crystal & space group & case & theory & remark & result \\
\hline
*CH3NHCH2CH2 → *CH3NHCH2CH + *H over Ni(111) & - & - & rev-vdW-DF2 & - & dTS(C-H), breaking bond 1.64 angstrom; TS imaginary mode frequency with a frozen slab (absolute value) 872 cm⁻¹; net atomic Bader charges summed over the adsorbate in the transition state -0.26 e; zero-point energy correction to the forward activation energy -0.17 eV \\
the reaction Al(CH2CHCH2)(N(CH3)2)* → Al(N(CH3)2)* + CH2CHCH2* on Al/Ir-terminated IrAl(110) & - & - & optB88-vdW//rev-vdW-DF2 & the same calculation in rev-vdW-DF2 missed its lab check & energy barrier for the surface reaction from the adsorbed initial state 0.55 eV \\
monoclinic hafnium oxide & - & N-on-O substitution next to a vacant O site, lowest-energy structure on the migration pathway & hybrid DFT (HSE06) & a rival form or path lies close; not checked against measurements & algebraically smallest eigenvalue of Pij, the elastic dipole tensor, in the +1 charge state with EF at the valence-band edge (positive if the crystal expands) -3.4 eV; middle of the three eigenvalues of the elastic dipole P, charge state q = +1, Fermi level pinned at the VBM, P > 0 for expansion 2.1 eV; largest principal elastic dipole component, q = +1, Fermi level referenced to and set at the VBM (positive sign for lattice dilation) 3.6 eV \\
alpha-Al2O3 & R-3c & vacancy of O, in its lowest form at each charge & hybrid DFT (HSE06) & not checked against measurements & ΔEf (q = 0) at a hydrostatic volume change ΔV/V0 = -1.5% -29 meV; ΔEf (q = 0) at a hydrostatic volume change ΔV/V0 = +1.5% 22 meV; formation enthalpy change of the defect in charge state 0 with -2% equibiaxial strain in the (001) plane -81 meV; formation enthalpy change of the defect in charge state 0 with +2% equibiaxial strain in the (001) plane 33 meV; formation enthalpy change of the defect in charge state 0 with uniaxial loading along [100] to -1% strain, preferred orientation -21 meV; formation enthalpy change of the defect in charge state 0 with uniaxial loading along [100] to +1% strain, preferred orientation -10 meV \\